Simulation summary

triclinic NiS$_{6}$Br$_{2}$ (P$\bar{1}$) by r2SCAN+rVV10 => electron DOS effective mass 3.0 m_0, electron effective density of states (Nc) at 300 K 1.3e+20 cm^-3, energy separation between the two lowest conduction bands 1.05 eV, effective hole mass 3.3 m_0, effective hole mass for density of states calculations 7.8 m_0, effective density of states in the valence band at 300 K 5.5e+20 cm^-3